Calculated properties

Calculations on W7V2Nb(103) (space group P2/m, No. 10) with r2SCAN yield a workfunction of 4.79 eV.

Calculations on GaIrTi6(110) (space group Pm-3, No. 200) with PBEsol yield a workfunction of 3.34 eV.

With r2SCAN, we obtain for GaPt6Er(112) (space group P4/mmm, No. 123) a workfunction of 4.79 eV.

Calculations on ordered IrGa0.5Al0.5(110) (space group P4/mmm, No. 123) with PBEsol yield a workfunction of 5.09 eV.

With r2SCAN, we obtain for Zr3P(150) (space group I-4, No. 82) a workfunction of 3.39 eV.

Calculations on InY2Ge2(210) (space group P4/mbm, No. 127) with r2SCAN yield a workfunction of 3.91 eV.

With r2SCAN, we obtain for FeB-type PtY(001) (space group Pnma, No. 62) a workfunction of 3.18 eV.

Calculations on the (111) surface of TlSe (space group Fm-3m) with r2SCAN+rVV10 yield a workfunction of 4.09 eV.

Calculations on Ti3P(001) (space group P4_2/n, No. 86) with r2SCAN yield a workfunction of 3.87 eV.

With r2SCAN, we obtain for Pd2Mg(103) (space group I4/mmm, No. 139) a workfunction of 4.38 eV.

Calculations on IrRuEr2(331) (space group Fm-3m, No. 225) with r2SCAN yield a workfunction of 3.59 eV.

Calculations on RuZr3(110) (space group P4/mmm, No. 123) with r2SCAN yield a workfunction of 3.90 eV.

With r2SCAN, we obtain for Hg2Zr6O(111) (space group Fm-3m, No. 225) a workfunction of 4.00 eV.

With r2SCAN, we obtain for NiTaB(112) (space group Pnma, No. 62) (spin-paired calculation) a workfunction of 4.57 eV.

With r2SCAN, we obtain for the (031) surface of Pd3P (space group Pnma) a workfunction of 4.90 eV.

Calculations on the (001) surface of ZrTa2C2 (space group Immm) with r2SCAN yield a workfunction of 2.57 eV.